{"formula": "Si-terminated bare CoSi2(111) surface (outermost trilayer Si-Co-Si)", "case": "surface Co atom (bonded to 7 Si, and to Si of the adsorbate; 0.5 Å below the adsorbate-free surface's top heavy atom) beside reacted SiH2(NHtBu)2 (split into C8H21N2Si (on Co and Si) and H (on Co and Si)), coverage 0.91 per nm²", "xc": "RPBE ΔSCF on r²SCAN+rVV10 geometries", "remark": "its lab check passed, but had no case like this; other products may be lower", "Co 2p3/2 binding energy shift relative to the substrate peak [eV]": 0.16}
{"formula": "bare Co(0001)", "case": "surface Co atom (bonded to 9 Co, and to C of the adsorbate; 0.2 Å above the adsorbate-free surface's top heavy atom; one of 2 alike) beside intact adsorbed Mo(CO)6, coverage 1.19 per nm²", "xc": "RPBE ΔSCF on r²SCAN+rVV10 geometries", "remark": "its lab check passed, but had no case like this; at best metastable, as a reacted form is lower; about the mean of a spin-split line", "Co 2p3/2 binding energy shift relative to the substrate peak [eV]": -0.11}
{"formula": "NiAl(110) (clean surface)", "case": "Co atom (bonded to 3 C and N, and to Al of the surface) of intact adsorbed Co(CO)3(NO), coverage 1.08 per nm²", "xc": "r²SCAN ΔSCF on r²SCAN+rVV10 geometries", "remark": "not checked against measurements; less sure for a transition metal in a compound", "ΔBE(Co 2p3/2) vs. Co bonded to N and 3 C in Co(CO)3(NO)(g) (adsorbate-free surface work function added) [eV]": -3.26, "initial-state part of the Co 2p3/2 shift (relative to Co bonded to N and 3 C in gaseous Co(CO)3(NO), after adding the adsorbate-free surface's work function) [eV]": -0.55, "final-state (screening) part of the Co 2p3/2 shift (relative to Co bonded to N and 3 C in gaseous Co(CO)3(NO), after adding the adsorbate-free surface's work function) [eV]": -2.71}